Formula & Symmetry & Functional & Electron mean free path at room temperature [nm] \\
\hline
hexagonal barium copper arsenide BaCuAs & P6_3/mmc & phonons alone in PBEsol, at 300 K & 16.2 \\